When the Ni-Cu-Sn compound NiCu$_{2}$Sn$_{4}$ [C2/m, monoclinic] (+2% uniaxial strain along [001]) is calculated with HSE06, the V/N is 19 Å³ per atom.